beta-trisilicon tetranitride, aluminum–silicon defect pair (Al_Si–Si_N), 3-coordinate N site, mean N–Si bond length 1.74 Å, spin-only moments 0 μB (charge 0) and 1 μB (charge -1), charge 0 in a higher-lying local minimum
functional: HISS
remark: a lower electronic state was found; one charge is never the lowest (negative U); the pair isn't bound at some charges; such values missed their lab check
relaxation energy in charge state 0, from the equilibrium geometry of charge state -1: 1.33 eV
relaxation energy in charge state -1, from the equilibrium geometry of charge state 0: 1.43 eV

wurtzite gallium mononitride (P63mc, No. 186), indium–vacancy defect pair (In_Ga–V_Ga), overall spin moment 2 μB when the defect charge is +1, 3 μB when it is 0
functional: HISS
remark: the same atoms are lower as another defect; may be a broken-symmetry spin state; the spin is unsure; such values missed their lab check
relaxation energy in charge state +1, from the equilibrium geometry of charge state 0: 0.68 eV
Huang-Rhys parameter for charge state +1, from the relaxed geometry of charge state 0: 19
energy of the effective phonon mode at charge +1, 1D configuration coordinate for the +1/0 transition: 31 meV
relaxation energy in charge state 0, from the equilibrium geometry of charge state +1: 0.58 eV
Huang-Rhys parameter for charge state 0, from the relaxed geometry of charge state +1: 16
energy of the effective phonon mode at charge 0, 1D configuration coordinate for the +1/0 transition: 30 meV

4H-SiC (P63mc), Ga on Si's site next to a vacancy of Si, on the hexagonal site of Si and the hexagonal site of Si, net spin 2 μB at charge -1 and 3 μB at charge -2
functional: DD-r2SCAN
remark: the same atoms are lower as another defect; the spin is unsure; may be a broken-symmetry spin state; the pair isn't bound at some charges; such values missed their lab check
relaxation energy in charge state -1, from the equilibrium geometry of charge state -2: 0.24 eV
Huang-Rhys parameter for charge state -1, from the relaxed geometry of charge state -2: 3.5
energy of the effective phonon mode at charge -1, 1D configuration coordinate for the -1/-2 transition: 54 meV
relaxation energy in charge state -2, from the equilibrium geometry of charge state -1: 0.24 eV
Huang-Rhys parameter for charge state -2, from the relaxed geometry of charge state -1: 3.5
energy of the effective phonon mode at charge -2, 1D configuration coordinate for the -1/-2 transition: 53 meV

cubic yttrium sesquioxide (Ia-3, No. 206), yttrium-site zinc, on Y bonded to 6 O at 2.28 Å on average, magnetization 1 μB per cell at charge 0 and 0 μB per cell at charge -1
functional: HSE06 hybrid DFT
remark: the same atoms are lower as another defect; such values missed their lab check
relaxation energy in charge state 0, from the equilibrium geometry of charge state -1: 0.98 eV
Huang-Rhys parameter for charge state 0, from the relaxed geometry of charge state -1: 26
energy of the effective phonon mode at charge 0, 1D configuration coordinate for the 0/-1 transition: 31 meV
relaxation energy in charge state -1, from the equilibrium geometry of charge state 0: 1.24 eV
Huang-Rhys parameter for charge state -1, from the relaxed geometry of charge state 0: 32
energy of the effective phonon mode at charge -1, 1D configuration coordinate for the 0/-1 transition: 34 meV

c-boron nitride, boron-site chromium, overall spin moment 4 μB when the defect charge is -1, 5 μB when it is -2
functional: HSE06 hybrid DFT
remark: such values missed their lab check
relaxation energy in charge state -1, from the equilibrium geometry of charge state -2: 0.43 eV
Huang-Rhys parameter for charge state -1, from the relaxed geometry of charge state -2: 3.6
energy of the effective phonon mode at charge -1, 1D configuration coordinate for the -1/-2 transition: 104 meV
relaxation energy in charge state -2, from the equilibrium geometry of charge state -1: 0.42 eV
Huang-Rhys parameter for charge state -2, from the relaxed geometry of charge state -1: 3.6
energy of the effective phonon mode at charge -2, 1D configuration coordinate for the -1/-2 transition: 103 meV

hexagonal La2O3 (P-3m1), interstitial O, net spin 0 μB at charge +2 and 1 μB at charge +1, in a metastable form at charge +1
functional: DD-r2SCAN
remark: one charge is never the lowest (negative U); from an extrapolated curve; such values missed their lab check
relaxation energy in charge state +2, from the equilibrium geometry of charge state +1: 2.63 eV
relaxation energy in charge state +1, from the equilibrium geometry of charge state +2: 4.34 eV

zinc-blende gallium monoarsenide, oxygen–vacancy defect pair (O_As–V_As), total spin moment of 0 μB in the +2 charge state and 1 μB in the +1 charge state, with a metastable structure in the +2 charge state
functional: DD-r2SCAN
remark: one charge is never the lowest (negative U); such values missed their lab check
relaxation energy in charge state +2, from the equilibrium geometry of charge state +1: 0.53 eV
relaxation energy in charge state +1, from the equilibrium geometry of charge state +2: 0.41 eV

HfZrO4 (Pc), Mg on Hf's site next to interstitial H, net spin 1 μB at charge 0 and 0 μB at charge -1, in a metastable form at charge -1
functional: r2SCAN meta-GGA
remark: one charge is never the lowest (negative U); from an extrapolated curve; such values missed their lab check
relaxation energy in charge state 0, from the equilibrium geometry of charge state -1: 0.84 eV
Huang-Rhys parameter for charge state 0, from the relaxed geometry of charge state -1: 22

orthorhombic HfO2 (hafnium(IV) oxide) (Pca21, No. 29), hafnium-site zirconium, overall spin moment 0 μB when the defect charge is 0, 1 μB when it is -1
functional: HISS
remark: from an extrapolated curve; such values missed their lab check
relaxation energy in charge state -1, from the equilibrium geometry of charge state 0: 0.89 eV
Huang-Rhys parameter for charge state -1, from the relaxed geometry of charge state 0: 16

diamond-cubic germanium, boron–nitrogen defect pair (B_Ge–N_Ge), overall spin moment 0 μB when the defect charge is 0, 1 μB when it is -1
functional: r2SCAN meta-GGA
remark: the pair isn't bound at some charges; such values missed their lab check
relaxation energy in charge state 0, from the equilibrium geometry of charge state -1: 0.05 eV
Huang-Rhys parameter for charge state 0, from the relaxed geometry of charge state -1: 2.6
energy of the effective phonon mode at charge 0, 1D configuration coordinate for the 0/-1 transition: 21 meV
relaxation energy in charge state -1, from the equilibrium geometry of charge state 0: 0.04 eV
Huang-Rhys parameter for charge state -1, from the relaxed geometry of charge state 0: 2.2
energy of the effective phonon mode at charge -1, 1D configuration coordinate for the 0/-1 transition: 18 meV

β-Ga2O3 (C2/m), Ta on Ga's site, on the Ga site with 6 O neighbours at a mean 2.00 Å, net spin 0 μB at charge +2 and 1 μB at charge +1
functional: HSE06 hybrid DFT
remark: from an extrapolated curve; such values missed their lab check
relaxation energy in charge state +1, from the equilibrium geometry of charge state +2: 1.02 eV
Huang-Rhys parameter for charge state +1, from the relaxed geometry of charge state +2: 20

cubic diindium trioxide, oxygen-site nitrogen, overall spin moment 0 μB when the defect charge is +1, 1 μB when it is 0
functional: HSE06 hybrid DFT
remark: one charge is never the lowest (negative U); a lower electronic state was found; such values missed their lab check
relaxation energy in charge state +1, from the equilibrium geometry of charge state 0: 1.95 eV

α-Al2O3 (R-3c), C on O's site, net spin 1 μB at charge +3 and 0 μB at charge +2
functional: DD-r2SCAN
remark: it has rearranged away from the named sites; such values missed their lab check
relaxation energy in charge state +3, from the equilibrium geometry of charge state +2: 1.85 eV
Huang-Rhys parameter for charge state +3, from the relaxed geometry of charge state +2: 24
energy of the effective phonon mode at charge +3, 1D configuration coordinate for the +3/+2 transition: 71 meV
relaxation energy in charge state +2, from the equilibrium geometry of charge state +3: 1.84 eV
Huang-Rhys parameter for charge state +2, from the relaxed geometry of charge state +3: 25
energy of the effective phonon mode at charge +2, 1D configuration coordinate for the +3/+2 transition: 69 meV